We ran scalar-relativistic ωB97M-V on an isolated pair of neutral Se and Kr atoms (lowest electronic state found, classical scattering by the repulsive part of the potential, by centre-of-mass energy) (remark: not checked against measurements) and found that its momentum transfer cross-section σ_mt at a collision energy of 100 eV is 4.55 Å², its momentum transfer cross-section σ_mt at a collision energy of 300 eV is 2.74 Å², its momentum transfer cross-section σ_mt at a collision energy of 1000 eV is 1.46 Å² and its momentum transfer cross-section σ_mt at a collision energy of 3000 eV is 0.763 Å².
We ran harmonic transition-state theory on r2SCAN+rVV10//rev-vdW-DF2 on the reaction H2* → 2 H* on Rh(111) precovered with 2.0 CH2CHCH2 per nm² (1.01 nm² cell) (remark: the same calculation in rev-vdW-DF2 missed its lab check on clean surfaces' barriers; the slab's lower magnetic state isn't used) and found that its log10(k_rev/s⁻¹) at 300 °C, per site at unit coverages is 7.7 and its base-10 logarithm of the reaction probability per incident gas molecule at 300 °C, if not blocked by the layer is 0.0.
We ran transition-state theory with Eckart tunneling on PW6B95-D3(BJ)//ωB97X-D3(BJ) on the gas-phase reaction MoF6 + Si(NH2)4 → Mo(NH2)F5 + SiF(NH2)3 (second reactant: a molecular model of an amino group; surface modeled: silicon nitride) (remark: not checked against measurements) and found that its log10 of the bimolecular rate constant in cm³/(molecule·s) at 100 °C (high-pressure limit) is -17.3, its log10 of the bimolecular rate constant in cm³/(molecule·s) at 200 °C (high-pressure limit) is -16.9, its log10 of the bimolecular rate constant in cm³/(molecule·s) at 300 °C (high-pressure limit) is -16.6 and its log10 of the bimolecular rate constant in cm³/(molecule·s) at 400 °C (high-pressure limit) is -16.5.
We ran r2SCAN+rVV10 on Hf0.5Zr0.5O2 in the monoclinic P21/c phase (lattice-matched to the polar phase's (111) plane under -1% biaxial strain, own minimum-energy orientation, cation disorder from a single Hf16Zr16O64 SQS) (remark: the monoclinic phase is strongly distorted) and found that its average Z*_Born(Hf) is 5.23 e, its average Z*_Born(Zr) is 5.29 e and its average Z*_Born(O) is -2.63 e.
When a C atom (in C4H12NSi; bonded to 3 H and C; one of 2 alike) of the adsorbed product of the step O-H* + SiH2(NEt2)2 → O-SiH2(NEt2)* + HNEt2 on α-cristobalite SiO2(101) surface with 4.9 single silanol groups per nm² (coverage 0.61 × 10¹⁴ cm⁻²) is calculated with r2SCAN on r2SCAN+rVV10 geometries (remark: the product may have lower forms), the Bader atomic charge q(C) in the electronic ground state is 0.01 e, the net Bader charge of the core-ionized carbon atom, core-hole charge included is -1.10 e, the adsorbate Bader electron gain in the core-hole state (overstates charge transfer) is 0.06 and the max–min spread in initial-state C 1s chemical shifts among like atoms is 0.26 eV.
When the vacancy–hydrogen complex (V_Sc–H_i) in C-type Sc2O3 (most stable configuration of each charge state) is calculated with HSE06 (remark: not checked against measurements), the minimum eigenvalue of the elastic dipole tensor P(q = -2), electron chemical potential at the VBM (positive for a defect that expands the host) is 2.5 eV, the intermediate principal component of the defect elastic dipole in charge state -2, Fermi energy at the valence-band maximum, positive for a defect that expands the host is 7.9 eV and the P_max(q = -2, E_F = E_VBM), largest eigenvalue of the elastic dipole tensor (positive = expansion) is 8.3 eV.
When the elementary step BHF2* + * → BHF* + F* on W(110) is calculated with optB88-vdW//rev-vdW-DF2 (remark: not checked against measurements), the ΔE_r (each adsorbed species calculated separately) is -0.27 eV.
We ran PBE0-D3(BJ)//ωB97X-D3(BJ) on the gas-phase dissociative electron attachment e⁻ + BMe2(OiPr) → BMe(OiPr) + CH3⁻ (remark: not checked against measurements) and found that its thermochemical threshold at 0 K is 4.29 eV.
When an adlayer of (CH3)3CN on Mo(110) (1.75 nm² cell) is calculated with optB88-vdW//rev-vdW-DF2 (remark: not checked against measurements), the adsorbate formation energy, averaged over all adsorbates at 4.0/nm², with respect to CH4(g), NH3(g) and H2(g) is 1.18 eV.
We ran r2SCAN+rVV10 on TiN(111), with a full layer of O in the places of the next N, after adsorbing 12.9 Cl per nm² (0.93 nm² surface cell) (remark: a rebuilt layer, which a real surface needn't reach; from a provisional projection) and found that its mean Cl-Ti ICOHP for added Cl bonded to 1 Ti is -4.95 eV and its ICOBI-derived mean bond order of Cl–Ti bonds formed by added Cl having 1 Ti in the first coordination shell is 1.09.
When [Pb(NH2OH)2(H2O)3]²⁺ dissolved in water (roughly square pyramidal, singlet, ligand bound by 1 O on N and 1 amine N, protonated at O on N and amine N; ligand, in any protonation state: hydroxylamine) is calculated with B3LYP-D4/C-PCM with no outer waters, the harmonic wavenumber of the highest-frequency mode is 3841 cm⁻¹.
When the initially bare (10-10) surface of wurtzite ZnO, with 0.7 nm⁻² O each replaced by 2 Br (1.34 nm² surface cell) is calculated with r2SCAN+rVV10 (remark: from a provisional projection), the mean ICOHP of the intact Zn–O back bonds before modification, for surface Zn bonded to 1 Br of the added atoms is -2.19 eV and the post-modification mean ICOHP of surviving back bonds to O at surface Zn bonded to 1 added Br is -2.04 eV.
We ran r2SCAN+rVV10 on the reaction Al-N + NH3 → Al-NH2 + H-N of one molecule with one Al-N bond in AlN with an amorphous structure (one reaction site selected for a low transition state, bond length 1.86 Å, 4 N on the attacked Al, 4 Al on the leaving N, angles to that bond at N of 86°, 107° and 162°) (remark: this method missed its lab check on reaction energies; a learned potential made the glass; other bonds change too; the search is unsure in glasses with a metal; the attacked bond doesn't fully break) and found that its overall reaction energy from the free gas molecule and guest-free glass to the product (negative if downhill) is -0.30 eV.
When adsorbed ZrF4 on bare Cu(111) (molecular adsorption, coverage 1.14 nm⁻²) is calculated with r2SCAN+rVV10 (remark: this method missed its lab check), the adsorption energy, defined as E(adsorbate/surface) − E(surface) − E(free adsorbate) is -0.61 eV.
When RuO4/RuAl(100) (Al-terminated) is calculated with rev-vdW-DF2 (remark: the surface itself rearranges), the ΔZPE_ads is 0.01 eV, the ΔΦ_ads at an area of 1.07 nm² per adsorbate is 1.34 eV and the wavenumber of the stiffest harmonic adsorbate mode is 522 cm⁻¹.
When gaseous SnMe3(SiMe3)⁻ (doublet, anion of: trimethyl(trimethylsilyl)tin) is calculated with ωB97X-D3(BJ) (remark: the ion is at best metastable), the length of the shortest bond between central Sn and ligand C is 2.199 Å, the longest center-to-ligand Sn–C distance is 2.276 Å, the internuclear separation R(Sn–Si) is 2.696 Å, the smallest C–Sn–C bond angle is 95 degrees, the maximum C-Sn-C angle is 100 degrees and the minimum C-Sn-Si angle is 96 degrees.